We ran GGA-PBEsol on In3AsSb2 [No. 164] and found that its density of states within about 0.4 eV of the Fermi level is 0.526 states/eV per atom.

We ran HSE on CrAu2 [No. 139] (+2.4% uniaxial strain along [001], other dimensions held) and found that its density of states within about 0.4 eV of the Fermi level is 0.268 states/eV per atom and its largest spin moment on one atom is 3.955 μB.

We ran rSCAN on ordered MoTaS2.5Te1.5 [No. 156] (remark: doubtful) and found that its density of states within about 0.4 eV of the Fermi level is 0.330 states/eV per atom and its spin polarisation near the Fermi level is -15.69 %.

We ran mTASK on Sb2AsTe [P2/m] (P2/m order with 67% unlike pairs) and found that its density of states within about 0.4 eV of the Fermi level is 0.476 states/eV per atom.

We ran TM on ScPtCo2 [No. 123] (spins parallel) and found that its density of states within about 0.4 eV of the Fermi level is 0.795 states/eV per atom, its spin polarisation near the Fermi level is -77.75 % and its largest spin moment on one atom is 1.515 μB.

When Ba2Au6Tl5In [No. 6] is calculated with HISS, the density of states within about 0.4 eV of the Fermi level is 0.331 states/eV per atom.

We ran mBEEF on ordered TiSSe0.75Te0.25 [No. 156] and found that its density of states within about 0.4 eV of the Fermi level is 0.341 states/eV per atom.

We ran AM05 on Ba2CoAuN2 [No. 47] (on the lattice of Ba2CoCuN2) and found that its density of states within about 0.4 eV of the Fermi level is 0.632 states/eV per atom and its largest spin moment on one atom is 0.689 μB.